r2SCAN meta-GGA gives cleavage through a sheet of Sc on Ir sites in the (111) plane of Ir in Fm-3m (3.91 Sc per nm² or 1 per 4 primitive cells of the plane, neutral cell, cut between atomic planes 2.22 Å apart) (remark: not checked against measurements) a change in rigid work of separation per Sc atom relative to the pure crystal of 0.07 eV, a σ<sub>max</sub> of the rigid traction–separation curve of 40.3 GPa and a relative change in peak traction with respect to the pure crystal of -5.2 %.